Simulation summary

At the Boltzmann equation in the hybrid HSE06 level, As4BeGe2Zn [I-42m, no. 121] (remark: k-mesh untested) shows a max/min LTC anisotropy at room temperature (DFT-HSE06 + BTE) of 1.32, a κ_L along the lowest-κ direction at room temperature (HSE06, BTE) of 24.58 W m-1 K-1 and a directionally averaged HSE06 κ_L at room temperature of 29.8 W m-1 K-1. According to Boltzmann equation in the hybrid HSE06, the yttrium silver nitride Y3AgN [Imma, no. 74] (remark: without scattering by electrons; metallic, and in good metals electrons carry most of the heat; the lattice part leaves out scattering by electrons, so may be too high) has a max/min LTC anisotropy at room temperature (DFT-HSE06 + BTE) of 1.16, a κ_L along the lowest-κ direction at room temperature (HSE06, BTE) of 3.55 W m-1 K-1 and an average lattice thermal conductivity at room temperature from the Boltzmann transport equation (HSE06) of 3.76 W m-1 K-1.